Computed values

With r2SCAN, against HSE06's band edges, we obtain for a H interstitial in Tm2O2Te in I4/mmm (remark: 4f levels left out) a donor level below the CBM of 1.07 eV, an energy of the defect's acceptor level (E_VBM = 0) of 0.31 eV and an ionisation energy of the defect's deepest level with respect to the closer band edge of 0.31 eV.
Calculations on a H interstitial in CsGaTe2 in C2/c with r2SCAN, against HSE06's band edges yield a donor level below the CBM of 1.09 eV, an energy of the defect's acceptor level (E_VBM = 0) of 1.14 eV, an ionisation energy of the defect's deepest level with respect to the closer band edge of 1.09 eV and a formation energy of H_i⁺ at the VBM of 0.71 eV.
Calculations on a Na substitutional on Mg in Mg26SiTe27 in R3m with r2SCAN, against HSE06's band edges yield a donor level below the CBM of 1.20 eV, an energy of the defect's acceptor level (E_VBM = 0) of 1.54 eV and an ionisation energy of the defect's deepest level with respect to the closer band edge of 1.20 eV.
Calculations on Na on Ca's site in SrCaTiGeO6 in I-4 with r2SCAN, against HSE06's band edges yield a donor level below the CBM of 4.09 eV, a dopant acceptor ionization energy EA − EV of 0.49 eV and an ionisation energy of the defect's deepest level with respect to the closer band edge of 0.49 eV.
Calculations on a H interstitial in BaYAgSe3 in Cmcm with r2SCAN, against HSE06's band edges yield a donor level below the CBM of 0.86 eV, an energy of the defect's acceptor level (E_VBM = 0) of 1.25 eV and an ionisation energy of the defect's deepest level with respect to the closer band edge of 0.86 eV.
With r2SCAN, against HSE06's band edges, we obtain for P on S's site in SrCuZnGaSe2S2 in P31 a donor level below the CBM of 2.47 eV, an energy of the defect's acceptor level (E_VBM = 0) of 0.83 eV, an ionisation energy of the defect's deepest level with respect to the closer band edge of 0.83 eV, an acceptor PL peak energy of 1.44 eV and a classical capture barrier of 2.46 eV.
Calculations on a H interstitial in ReTeSe in P-1 with r2SCAN+rVV10, against HSE06's band edges yield a donor level below the CBM of 0.15 eV, an energy of the defect's acceptor level (E_VBM = 0) of 1.03 eV, an ionisation energy of the defect's deepest level with respect to the closer band edge of 0.15 eV and a formation energy of H_i⁺ at the VBM of 0.88 eV.
With r2SCAN+rVV10, against HSE06's band edges, we obtain for a P substitutional on S in Si2H2S3 in Pnma a donor level below the CBM of 2.42 eV, an energy of the defect's acceptor level (E_VBM = 0) of 2.27 eV, an ionisation energy of the defect's deepest level with respect to the closer band edge of 2.25 eV, an acceptor PL peak energy of 1.90 eV and a classical capture barrier of 2.45 eV.
Calculations on a H interstitial in CuBSe2 in Pna21 with r2SCAN, against HSE06's band edges yield a donor level below the CBM of 2.11 eV, an ionisation energy of the defect's deepest level with respect to the closer band edge of 0.50 eV, an energy of the defect's acceptor level (E_VBM = 0) of 0.50 eV and a formation energy of H_i⁺ at the VBM of 1.36 eV.
With r2SCAN+rVV10, against HSE06's band edges, we obtain for a H interstitial in ZnB3N3Te in P-3 a donor level below the CBM of 0.52 eV, an energy of the defect's acceptor level (E_VBM = 0) of 1.25 eV, an ionisation energy of the defect's deepest level with respect to the closer band edge of 0.52 eV and a formation energy of H_i⁺ at the VBM of 0.75 eV.
With r2SCAN, against HSE06's band edges, we obtain for an Al substitutional on Be in Be3WN4 in Pmn21 a donor level below the CBM of 0.43 eV and an ionisation energy of the defect's deepest level with respect to the closer band edge of 0.43 eV.
Calculations on P on S's site in GaSI in Pca21 with r2SCAN+rVV10, against HSE06's band edges yield a donor level below the CBM of 2.75 eV, a dopant acceptor ionization energy EA − EV of 0.86 eV and an ionisation energy of the defect's deepest level with respect to the closer band edge of 0.86 eV.
With r2SCAN+rVV10, against HSE06's band edges, we obtain for a H interstitial in Si4TeBr6 in I-4 a donor level below the CBM of 1.54 eV, an energy of the defect's acceptor level (E_VBM = 0) of 1.31 eV, an ionisation energy of the defect's deepest level with respect to the closer band edge of 1.31 eV and a formation energy of H_i⁺ at the VBM of 0.63 eV.
Calculations on an In substitutional on Sn in Co4SnS8 in F-43m with r2SCAN, against HSE06's band edges yield a donor level below the CBM of 1.01 eV.
Calculations on interstitial H in Si2BP in I-42d with r2SCAN, against HSE06's band edges yield a donor level below the CBM of 0.17 eV, an energy of the defect's acceptor level (E_VBM = 0) of 0.78 eV, an ionisation energy of the defect's deepest level with respect to the closer band edge of 0.17 eV and a formation energy of H_i⁺ at the VBM of 1.29 eV.
With r2SCAN+rVV10, against HSE06's band edges, we obtain for a H interstitial in CuHgAlSe3 in C2221 a donor level below the CBM of 0.28 eV, an energy of the defect's acceptor level (E_VBM = 0) of 0.95 eV, an ionisation energy of the defect's deepest level with respect to the closer band edge of 0.28 eV and a formation energy of H_i⁺ at the VBM of 0.82 eV.
With r2SCAN, against HSE06's band edges, we obtain for a Fe substitutional on Ga in Ga7BN8 in Cm a donor level below the CBM of 2.78 eV, an ionisation energy of the defect's deepest level with respect to the closer band edge of 0.77 eV and an energy of the defect's acceptor level (E_VBM = 0) of 2.62 eV.
With r2SCAN, against HSE06's band edges, we obtain for a N substitutional on O in Ag2MgHfO4 in P2/m a donor level below the CBM of 2.97 eV, a dopant acceptor ionization energy EA − EV of 0.85 eV and an ionisation energy of the defect's deepest level with respect to the closer band edge of 0.85 eV.
Calculations on a H interstitial in K3TaO4 in Pnma with r2SCAN, against HSE06's band edges yield a donor level below the CBM of 1.84 eV, an energy of the defect's acceptor level (E_VBM = 0) of 3.90 eV, an ionisation energy of the defect's deepest level with respect to the closer band edge of 1.84 eV and a defect formation energy of the +1 hydrogen interstitial at the valence band edge with respect to gaseous H2 of -2.00 eV.
With r2SCAN, against HSE06's band edges, we obtain for a H interstitial in Na2Cu2MgZnTe4 in Pm a donor level below the CBM of 1.24 eV, an ionisation energy of the defect's deepest level with respect to the closer band edge of 0.58 eV, an energy of the defect's acceptor level (E_VBM = 0) of 0.58 eV and a formation energy of H_i⁺ at the VBM of 1.17 eV.
Calculations on interstitial H in Mg2C3 in C2/m with r2SCAN, against HSE06's band edges yield a donor level below the CBM of 0.77 eV, an ionisation energy of the defect's deepest level with respect to the closer band edge of 0.77 eV and a formation energy of H_i⁺ at the VBM of 0.54 eV.
With a hydrogen-like model (on r2SCAN+rVV10's band mass), we obtain for a H interstitial in β-SnS in Cmcm (remark: a hydrogen-like estimate) a donor level below the CBM of 0.00 eV and an ionisation energy of the defect's deepest level with respect to the closer band edge of 0.00 eV.
With r2SCAN+rVV10, against HSE06's band edges, we obtain for a H interstitial in GaTe in R3m a donor level below the CBM of 0.78 eV, an energy of the defect's acceptor level (E_VBM = 0) of 0.20 eV, an ionisation energy of the defect's deepest level with respect to the closer band edge of 0.20 eV and a formation energy of H_i⁺ at the VBM of 1.51 eV.
With r2SCAN, against HSE06's band edges, we obtain for a H interstitial in Ba2LaZr3AsO8 in Pmma a donor level below the CBM of 0.35 eV, an energy of the defect's acceptor level (E_VBM = 0) of 1.34 eV, an ionisation energy of the defect's deepest level with respect to the closer band edge of 0.35 eV and a formation energy of H_i⁺ at the VBM of 0.20 eV.